As_Si at the a-Ti0.33(Si,Ge)0.67/Si0.5Ge0.5 contact (sample 2, plane 1, site 1, neighbours: 2 Ge, 2 Si) | DFT (r2SCAN) | volume added by the dopant: 2.00 Å³ | energy left once the dopant is taken out: 0.00072 eV | volume change left once the dopant is taken out, in size: 0.11 Å³